First-principles data

We ran DFT (r2SCAN+U) on AgNi2TeO6 (P1, triclinic) (start: r²SCAN+U) and found that its band gap of the r2SCAN+U starting point for G0W0 is 0.24 eV.
We ran DFT (r2SCAN+U) on Y2MnFeO6 (P21/c, monoclinic) (start: r²SCAN+U) and found that its band gap of the r2SCAN+U starting point for G0W0 is 1.08 eV.
We ran DFT (r2SCAN+U) on LiNi3O4 (C2/m, monoclinic) (start: r²SCAN+U) and found that its band gap of the r2SCAN+U starting point for G0W0 is 0.21 eV.